Computed values

Calculations on strontium hexafluorogermanate (SrGeF$_6$) (Fm$\bar{3}$m, No. 225) with PET-MAD-S 1.6 (machine-learned potential) yield a volume per atom of 19 Å3/atom.
Calculations on Pb4MgS3Se2 (I4mm) with DFT (PBEsol) yield a harmonic mean of the directional hole effective masses of 0.234 m_0.